Simulation summary

Calculations on the reaction CHCHC(CCH)CHC* → CHCC(CH)CHC* + CH* on Ru(10-15) with harmonic transition-state theory on r²SCAN+rVV10//rev-vdW-DF2 (remark: the same calculation in rev-vdW-DF2 missed its lab check on barriers) yield a log10(kf/s⁻¹) at 200 °C of 1.7, a log10(kf/s⁻¹) at 300 °C of 3.7, a log10(kf/s⁻¹) at 400 °C of 5.2 and a log₁₀(k_−1/s⁻¹), reverse step, per site with θ = 1 for each reacting adsorbate, T = 300 °C of 1.3.
With harmonic transition-state theory on r²SCAN+rVV10//rev-vdW-DF2, we obtain for the reaction MoH2(Cp)* → MoH(Cp)* + H* on Mo(110) (remark: the same calculation in rev-vdW-DF2 missed its lab check on barriers) a log10(kf/s⁻¹) at 200 °C of 9.7, a log10(kf/s⁻¹) at 300 °C of 10.3, a log10(kf/s⁻¹) at 400 °C of 10.8 and a log₁₀(k_−1/s⁻¹), reverse step, per site with θ = 1 for each reacting adsorbate, T = 300 °C of 8.6.